Formula	System	Theory	Remark	on-site magnetic moment of Au in the +1 charge state, integrated over the PAW sphere [μ_B]	on-site magnetic moment of Au in the 0 charge state, integrated over the PAW sphere [μ_B]
rocksalt magnesium oxide	Mg-site Au (Au(Mg))	DFT-r2SCAN	the spin is unsure	0.87	0.52